Calculated properties

| Formula | Space group | Method | Computed direct band gap [eV] |
|---|---|---|---|
| β-BiFeO3 | Pnma | r2SCAN+U | 2.25 |
| NaCu2VO4 | I-42m, #121 | r2SCAN+U | 1.63 |